compound	symmetry	functional	formation energy per atom [eV per atom]
BaMn₂S₃	Cmcm	DFT-PBE	-1.2
P₂Sc	P2₁/c	DFT-r2SCAN	-1.0
B₁₆BaCa₃O₂₈	Pm	DFT-r2SCAN	-2.8
BaLaCoMnO6	P-1	r2SCAN+U	-2.5
PRbS₄Zn	I4̄	r2SCAN+rVV10	-0.8
BrPdTe	C2/m	r2SCAN+rVV10	-0.3
CrMn₂N₄	Fd3̄m	DFT-r2SCAN	-0.4
Hf₆IrPt₂	I4/mmm	DFT-r2SCAN	-0.8
GeO₂Th₂	P3̄m1	DFT-r2SCAN	-2.7
BiCl₂LuO₂	P4/nmm	r2SCAN+rVV10	-2.5
BaC₂CaO₆	R3m	DFT-r2SCAN	-2.4
Mn₃O₈V₂	C2/m	DFT-r2SCAN	-2.3
F₆NiRe	R3̄	PBE+U	-2.4
Br₆Tl₂Zr	P4/mnc	rev-vdW-DF2	-1.2
In₂LiO₆Sb	R3	DFT-r2SCAN	-1.8
Be₄CCo	Cmcm	DFT-PBE	-0.2
CaF₆NaY	P3	DFT-HSE06	-3.9
Hf5Zr4C	P-3m1	DFT-r2SCAN	-0.2
NaZr2N3	P-3m1	DFT-r2SCAN	-1.6
AlAu₃Cl₆	C2/m	r2SCAN+rVV10	-0.9
NaLi2GaP2	P-4m2	r2SCAN+rVV10	-0.7
Ca₃Co₅O₁₀	Cm	r2SCAN+U	-1.9
BiCdNaSr	F4̄3m	DFT-r2SCAN	-0.6
Cr₁₃V₃	Pm3̄m	DFT-PBE	0.0
Ta3As2Te2	R-3m	r2SCAN+rVV10	-0.5
CrLiO₄V₂	Cmmm	r2SCAN+U	-2.3
BiCdIO₂	C2/m	r2SCAN+rVV10	-1.2
AuNiRbS₂	C2/m	r2SCAN+rVV10	-0.7
CuRhZn₂	Fm3̄m	DFT-r2SCAN	-0.3
GeLi₂N₂	P3̄m1	DFT-HSE06	-0.3
FeLaSi₂	Cmcm	DFT-r2SCAN	-0.6
LaAuO2(SeO4)	P-1	r2SCAN+rVV10	-1.5